DFT results

With PET-OMAD-S (machine-learned potential), we obtain for Ge5Si (P-3m1) (-2% biaxial strain in the (0001) plane) (remark: without LO-TO splitting) a highest phonon wavenumber at q = 0 (without LO–TO splitting) of 399 cm⁻¹.

With SevenNet-0 (machine-learned potential), we obtain for rhombohedral SrFe<sub>2</sub>HfO<sub>6</sub> (R32) (remark: without LO-TO splitting) a highest phonon wavenumber at q = 0 (without LO–TO splitting) of 682 cm⁻¹.